First-principles data

At the GGA-PBE level, TiSi2O6 (C222, no. 21) (uniaxially strained by -2.4% along [010]) shows a lowest q = 0 optical phonon frequency ν_opt (minus sign if imaginary) of -55.88 cm^-1 and a direction-averaged optical dielectric constant of 2.756.